Computed values

An N atom (in C6H18N3Ti; bonded to 2 C and Ti; one of 2 alike) of the adsorbed product of the step Ti(NMe2)4 → Ti(NMe2)3* + NMe2* on Si(100)-p(2×2) (clean, buckled dimers) (surface coverage 0.85 nm⁻²) was studied in PBEsol ΔSCF on r²SCAN+rVV10 geometries (remark: its lab check passed, but had no case like this; the product may have lower forms), where its N 1s BE (vs. E<sub>vac</sub> of the adsorbate-free surface, one-point calibration to experiment) equals 403.60 eV.